Computed values

Formula & Symmetry & Functional & Remark & Magnetic moment [Bohr magnetons per atom] \\
\hline
tetragonal Hf$_{3}$Co$_{4}$Ru$_{2}$Sn$_{3}$ & I4/mmm & r²SCAN & - & 0.33 \\
InC2 & Immm & r2SCAN+rVV10 & - & 0.00 \\
Mn4Rh2IrPt & I4/mmm & r²SCAN & - & 0.00 \\
trigonal SrMgFe$_{4}$O$_{8}$ & P-31m & HSE06 & - & 0.00 \\
cubic LaTi$_{4}$Sb$_{12}$ & Im-3 & r²SCAN & the magnetic order is undecided & 0.05 \\
Au2ScRuO6 & C2 & r²SCAN & - & 0.01 \\
tetragonal Zn$_{2}$OTe & I-42d & r2SCAN+rVV10 & - & 0.00 \\
monoclinic FeOsO$_{4}$ & P2/c & r²SCAN & - & 0.00 \\